Simulation summary

According to r2SCAN+U, NiP2O7 (space group P-1) has a ratio of bulk to shear moduli (K/G) of 1.88, a longitudinal wave speed c$_L$ of 5.18 km s⁻¹, a transverse acoustic velocity of 2.89 km s⁻¹, a mean acoustic wave velocity of 3.22 km s⁻¹, a Debye temperature of 409 K and a minimal lattice thermal conductivity (k$_{min}$) of 1.1 W/mK.